When an additional He atom in a-Ta4N5 (mean over cells) is calculated with r²SCAN (remark: not checked against measurements; a cell of the glass isn't fully settled; a learned potential made the glass), the zero-point correction to the solution energy at the most stable site (from He gas) is 0.07 eV.
We ran r²SCAN on an additional Cl atom in a-Ru37Ta37N26 (mean over cells) (remark: not checked against measurements; a most stable site has a host atom moved to another place, and a lower one may have been missed; a site's energy may be too low, if the glass itself settled; a learned potential made the glass) and found that its zero-point shift in the most-stable-site solution energy relative to Cl2(g) is 0.03 eV.
When an additional S atom in a-WN (mean over cells) is calculated with r²SCAN (remark: not checked against measurements; the glass itself settled at a site, which makes this unsure; a most stable site has a host atom moved to another place, and a lower one may have been missed; a learned potential made the glass), the zero-point correction to the solution energy at the most stable site (from triplet S2 gas) is 0.04 eV.